Simulation summary

[an independent-particle absorption spectrum with spin-orbit coupling (r2SCAN, with HSE06's shift)] AgBiW2O8 (silver bismuth tungstate) (space group #12), gap: HSE06, wavelength: 589, thickness: 500: calculated height of the onset of absorption above the band gap with spin-orbit coupling = 0.15 eV, refractive index at 589 nm with spin-orbit coupling = 2.38, birefringence at 589 nm with spin-orbit coupling = 0.135
[an independent-particle absorption spectrum with spin-orbit coupling (r2SCAN, with HSE06's shift)] Pb2OF2 (space group #137), gap: HSE06, wavelength: 589, thickness: 500: calculated height of the onset of absorption above the band gap with spin-orbit coupling = 0.20 eV, refractive index at 589 nm with spin-orbit coupling = 2.10, birefringence at 589 nm with spin-orbit coupling = 0.037
[an independent-particle absorption spectrum with spin-orbit coupling (r2SCAN, with HSE06's shift)] Al2SiTe (space group #122), gap: HSE06, wavelength: 1550, thickness: 500: calculated height of the onset of absorption above the band gap with spin-orbit coupling = 1.04 eV, refractive index at 1550 nm with spin-orbit coupling = 3.11, birefringence at 1550 nm with spin-orbit coupling = 0.021
[an independent-particle absorption spectrum with spin-orbit coupling (r2SCAN, with HSE06's shift)] BaTe3 (barium tritelluride) (space group #113), gap: HSE06, wavelength: 589, thickness: 500: calculated height of the onset of absorption above the band gap with spin-orbit coupling = 0.25 eV, refractive index at 589 nm with spin-orbit coupling = 4.20, birefringence at 589 nm with spin-orbit coupling = 0.284